one-layer-thick CuInP₂S₆ sheet with a CuInP₂S₆-type crystal structure, at +4% biaxial strain, uniform polarization reversal at fixed lattice, starting with the dipole pointing up, s is the path length over all atoms; r2SCAN+rVV10 (remark: not checked against measurements); height of the mobile cation above the layer's middle at s = 0.36 Å 1.14 Å; height of the mobile cation above the layer's middle at s = 0.79 Å 0.78 Å; height of the mobile cation above the layer's middle at s = 1.22 Å 0.48 Å; height of the mobile cation above the layer's middle at s = 1.55 Å 0.35 Å; height of the mobile cation above the layer's middle at s = 2.04 Å 0.18 Å; height of the mobile cation above the layer's middle at s = 2.34 Å 0.00 Å